Compound	Space group	Functional	Remark	Formation energy [eV per atom]
SbAl7As8	Pmm2	DFT-r2SCAN	-	-0.45
AlAuPdHf	F-43m	MS-PBEl	-	-0.77
Mg2Cd3ZnO6	P2/m	vdW-DF-cx	doubtful: it includes the strain energy of another functional's geometry	-1.76
tarbuttite (HZn2PO5)	-	DFT-PBEsol	-	-1.81
TlLu3C	Pm-3m	PET-OMat-S (machine-learned potential)	-	-0.55
NbTiF6	Fm-3m	SevenNet-0 (machine-learned potential)	-	-2.97
ordered P2Te1.5S1.5	Cm	r2SCAN-L	doubtful: it includes the strain energy of another functional's geometry	0.09
NiPt6Co	P4/mmm	DFT (LDA)	-	-0.05